compound & space group & case & theory & remark & surface energy σ [J/m2] \\
\hline
Pb₄SSeTe₂ (010) surface & Cm & 8.8 Å film & PBEsol & - & 0.32 \\
Ni3AgSn3 & Cm & (010) surface, 6.1 Å film & WC & doubtful: it includes the strain energy of another functional's geometry & 1.29 \\
BaPtPdIn2 & P4/nmm & (100) surface, 7.1 Å film & r2SCAN+SOC & doubtful: it includes the strain energy of another functional's geometry & 0.79 \\
CoNi (0001) surface & R-3m & 8.0 Å film & vdW-DF-C09 & doubtful: it includes the strain energy of another functional's geometry & 2.71 \\
TiPd (010) surface & P2₁/m & 13.6 Å film & PET-OMat-S (machine-learned potential) & doubtful & 1.59 \\
Ca₄RhAg₃ (10-10) surface & R-3m & 5.8 Å film & r2SCAN & - & 0.72 \\
Sr₂AuN (11-20) surface & R3m & 3.8 Å film & PET-OMat-S (machine-learned potential) & - & 0.42 \\
La₃RhAu (110) surface & Cmcm & 11.7 Å film & r2SCAN & - & 0.90 \\
TiTaWAl (110) surface & F-43m & 6.7 Å film & HSE06 & doubtful: it includes the strain energy of another functional's geometry & 2.53 \\
IrRhIn₂ (110) surface & Fm-3m & 6.8 Å film & r2SCAN-L & doubtful: it includes the strain energy of another functional's geometry & 1.08 \\
BaMgAg (100) surface & P4/nmm & 7.0 Å film & r2SCAN+SOC & - & 0.56 \\
TaNi₃ (0001) surface & R-3m & 12.8 Å film & r2SCAN & - & 2.38 \\
Hf₄SbAsP₂ (11-20) surface & P-6m2 & 3.7 Å film & PBEsol & - & 1.39 \\
NiWO4 & P21/c & (001) surface, 7.5 Å film & CHGNet 0.3.0 (machine-learned potential) & doubtful: the cell's symmetry or starting geometry may have kept it from a lower structure & 0.79 \\
CuBi₃O₆ (110) surface & P2/m & 9.5 Å film & r2SCAN & - & 0.47 \\
Au₂GaTe₃ (010) surface & Cc & 19.7 Å film & HSE06 & doubtful: it includes the strain energy of another functional's geometry & 0.27 \\
CaPt₂Ga₂ (100) surface & I4/mmm & 4.1 Å film & r2SCAN & - & 1.12 \\
monoclinic wolframite-type CuWO4 & P2/c & (010) surface, 16.6 Å film & r2SCAN & not the ground state; doubtful: two programs disagree under PBEsol & 0.96 \\
SrBiO₂Br (010) surface & P2₁/m & 10.6 Å film & r2SCAN+rVV10 & - & 0.65 \\
Zr₂VN₂ (001) surface & C2/m & 11.0 Å film & r2SCAN+SOC & - & 2.35 \\
SrAgAl2Si & Imm2 & (010) surface, 8.8 Å film & PBEsol & - & 0.99 \\
Ni₃Si₄ (001) surface & C2/m & 4.5 Å film & r2SCAN+rVV10 & - & 1.92 \\
HgGeSe (11-20) surface & P3m1 & 9.8 Å film & WC & doubtful: it includes the strain energy of another functional's geometry & 0.24 \\
Y₆Bi₅Te (010) surface & C2/m & 13.2 Å film & SevenNet-0 (machine-learned potential) & - & 0.74 \\